DFT results

crystal; symmetry; case; method; remark; ZFS parameter D (spin-spin only) [MHz]; magnitude of the spin-spin contribution to the fine-structure parameter E [MHz]
4H-SiC; -; point defect Zn_Si, 4H host, h site of the Si sublattice, +1 charge state, spin-3/2, near-C3v symmetry; DD-PBE0 on HSE06 geometries; "such values missed their lab check; not corrected for spin contamination; values under 150 MHz may be the supercell's"; 84; 0.00
C; Fd-3m, #227; point defect Al_C, +1 charge state, spin-1, near-C_3v symmetry; HSE06; "such values missed their lab check; probably depends on the cell's size; not corrected for spin contamination"; 1227; 0.00